crystal  case  method  result
intermediate in the aqueous cleavage of the Si-Br bond of Si(SiH3)3-Br (a cluster model of silicon after a halogen's etch) by HF  3 further explicit waters, etchant at 1 mol/L, associative path; at this point: adduct  ωB97M-V/SMD//B3LYP-D4  Wiberg bond index of the Si–Br bond to the leaving group 0.26; central Si atomic charge (IAO) 0.43 e; IAO charge on the leaving Br -0.69 e; Wiberg bond order of the new Si–F bond 0.45
first transition state in the aqueous cleavage of the Si-Br bond of Si(SiH3)3-Br (a cluster model of silicon after a halogen's etch) by H3PO4  3 further explicit waters, etchant at 1 mol/L, associative path; at this point: Si-O forms  ωB97M-V/SMD//B3LYP-D4  Wiberg bond index of the Si–Br bond to the leaving group 0.60; central Si atomic charge (IAO) 0.22 e; IAO charge on the leaving Br -0.51 e; WBI of the forming Si–O bond 0.21